Compound & Symmetry & experimental value & Method & Energy of formation [eV/atom] \\
\hline
SrLa$_3$Si$_4$ & Amm2 & - & PBEsol & -0.70 \\
Li$_2$Ti$_2$ON$_2$ & R$\bar{3}$m & - & r²SCAN & -1.64 \\
CaWP$_2$ & P6$_3$/mmc & - & r²SCAN+rVV10 & -0.80 \\
cesium tetrachlorogallate (CsGaCl$_4$) & Pnma & - & r²SCAN+rVV10 & -1.85 \\
SrAg$_2$Br$_4$ & I4/mmm & - & r²SCAN & -1.24 \\
Ba$_2$HgMoO$_6$ & Fm$\bar{3}$m & - & HSE06 & -2.07 \\
MgPdAl$_2$ & Cmcm & - & r²SCAN & -0.54 \\
potassium bisulfide (KHS) & P4/nmm & KHS (R-3m): formation enthalpy = -64.5 kcal/mol, or -0.932 eV/atom & r²SCAN & -0.87 \\
CaMgAg & Pnma & - & r²SCAN & -0.27 \\
AgI$_3$ & P$\bar{6}$m2 & - & r²SCAN & -0.05 \\
Zn$_2$AsPSe$_6$ & R3 & - & r²SCAN+rVV10 & -0.32 \\
rocksalt scandium mononitride & - & formation enthalpy = -284.5 kJ/mol (single crystal, 298 K) & r²SCAN+rVV10 & -2.26 \\
Li5Hg2Bi5 & P4mm & - & PBE & -0.31 \\
Na$_{12}$MgTe$_3$F$_8$ & I$\bar{4}$3m & - & r²SCAN & -2.33 \\
cubic antiperovskite Mg$_3$SbN & - & - & HSE06 & -0.69 \\
ThTe$_2$Br$_2$ & P$\bar{1}$ & - & r²SCAN+D4 & -1.44 \\
MgPtSi & Pnma & - & r²SCAN+rVV10 & -0.75 \\
Rb$_2$NbVO$_6$ & P2$_1$/m & - & r²SCAN & -2.62 \\
double perovskite Tl$_2$NiMnO$_6$ & - & - & HSE06 & -1.06 \\
BeThB$_2$O$_6$ & Pca2$_1$ & - & r²SCAN & -3.12 \\
K$_2$PdH$_5$ & P4/mmm & - & r²SCAN+rVV10 & -0.31 \\
Pd$_2$HgTe & P$\bar{6}$m2 & - & r²SCAN+rVV10 & -0.21 \\
Mg$_2$RhGa & Fm$\bar{3}$m & - & PBEsol & -0.28 \\
KBiP2S6 & #4 & - & r²SCAN+rVV10 & -0.64 \\
NH4CdCl3-type strontium hafnium selenide & - & - & r²SCAN+rVV10 & -1.88 \\
Ca2AcCu3O6 & C2/m & - & r²SCAN+rVV10 & -2.16 \\
GaSCl & Pnnm & - & vdW-DF3-opt2 & -0.97 \\
BaTiSe3 & P63/mmc & - & rev-vdW-DF2 & -1.56 \\
ZnAl2P4 & P21/c & - & r²SCAN & -0.52 \\
FeRuP$_8$ & C2 & - & r²SCAN & -0.42 \\
Ba3PtN & Cmcm & - & PBEsol & -0.52 \\
CaY$_2$H$_4$O$_2$ & P$\bar{3}$m1 & - & r²SCAN & -1.86 \\